ωB97X-D3(BJ) predicts that gas-phase ligand exchange between SiH2Br2 and BH3 to form SiH3Br and BH2Br has a Δ_rS(298 K, 1 bar) of 10.4 J/(mol K) and a ZPE correction to ΔH_rxn of 1.9 kJ/mol.